Calculated properties

SiH₂N(C(CH₃)(NCH(CH₃)₂))(CH(CH₃)₂)/Co(0001) by rev-vdW-DF2 -> shortest N-Co distance (adsorbate N, surface Co) 2.04 Å, shortest Si-Co distance (adsorbate Si, surface Co) 2.20 Å, shortest H-Co distance (adsorbate H, surface Co) 1.61 Å, longest intra-adsorbate C-C bond length 1.53 Å, longest C-N bond length in the adsorbate 1.51 Å, N-Si bond length of the adsorbed species 1.88 Å
SiClN(C(CH₃)(NCH₃))(CH₃) adsorbed on the mixed Co/Si-terminated CoSi(100) surface by rev-vdW-DF2 -> shortest N-Co distance (adsorbate N, surface Co) 1.94 Å, shortest N-Si distance (adsorbate N, surface Si) 1.99 Å, shortest Si-Co distance (adsorbate Si, surface Co) 2.15 Å, minimum Si-Si bond length between adsorbate and surface 2.51 Å, longest C-N bond length in the adsorbate 1.48 Å, C-C bond length of the adsorbed species 1.50 Å
NO adsorbed on Co/Si-terminated CoSi2(110) by rev-vdW-DF2 -> shortest N-Co distance (adsorbate N, surface Co) 1.66 Å, N-O bond length of the adsorbed species 1.16 Å